First-principles data

Compound, Space group, System, Method, Result
CdCoFe, P3m1, using the FeCoIn cell parameters, GGA-PBEsol, average distance from each atom to its closest neighbor 2.544 angstrom; average distance from the Cd site to its 14 nearest neighbors 2.780 angstrom
L12 MnPt3, Pm-3m, spins tetrahedral, GGA-PBEsol, average distance from each atom to its closest neighbor 2.738 angstrom
Cr3WTi2C6, C2/m, "-4.5% uniaxial strain along [010], other dimensions held", r²SCAN, average distance from each atom to its closest neighbor 2.062 angstrom; minimum distance from Cr to its nearest neighbors 2.041 angstrom; longest Cr–neighbour distance in the first coordination sphere 2.105 angstrom
Al5As2Bi2N, R3m, using the Al5NAs2Sb2 cell parameters, r²SCAN, average distance from each atom to its closest neighbor 2.331 angstrom; average distance from the Bi site to its 4 nearest neighbors 2.622 angstrom